Calculated properties

NaCl-type neptunium monophosphide was studied in HSE06 hybrid DFT, where its magnetic moment equals 1.84 μB per atom.
Within r2SCAN meta-GGA, Sr2CuCrO3S (Pmmn) (spins parallel) is found to have a magnetic moment of 0.38 μB per atom.
Sr2NiO4 (#227) was studied in M05, where its magnetic moment equals 0.57 μB per atom.
Within BEEF-vdW, Co2Nb3Ge4 (#12) is found to have a magnetic moment of 0.11 μB per atom.
Within LDA+SOC, MnPd2Ga (#225) is found to have a magnetic moment of 1.02 μB per atom.
Within r2SCAN meta-GGA, ruthenium(III) iodide (#162) is found to have a magnetic moment of 0.25 μB per atom.
BaSrCo4O8 (#147) (-3% uniaxial strain along [0001]) was studied in r2SCAN meta-GGA, where its magnetic moment equals 0.00 μB per atom.
FeAu2In (Pmmm) (+3% uniaxial strain along [100], other dimensions held) was studied in HSE03, where its magnetic moment equals 0.00 μB per atom.
VMnFeMg (#129) was studied in PBEsol+SOC (remark: doubtful), where its magnetic moment equals 0.86 μB per atom.
ZrMnTe4 (#164) was studied in HSE06 hybrid DFT, where its magnetic moment equals 0.51 μB per atom.
Fe4Co4PtNi (#38) (-4.5% uniaxial strain along [001], other dimensions held) was studied in DFT (PBEsol), where its magnetic moment equals 1.60 μB per atom.
Within AM05, TiFeN (P4/nmm) is found to have a magnetic moment of 0.75 μB per atom.
Sr3MnFeO7 (Cmmm) was studied in DFT (PBEsol), where its magnetic moment equals 0.56 μB per atom.
Within HSE12, Co4FePtNi12 (#2) is found to have a magnetic moment of 1.21 μB per atom.
TmZnIn (P63/mmc) was studied in DFT (PBEsol), where its magnetic moment equals 0.43 μB per atom.
Within r2SCAN meta-GGA, MgNi2O5 (#63) (spins alternating (110) planes) is found to have a magnetic moment of 0.00 μB per atom.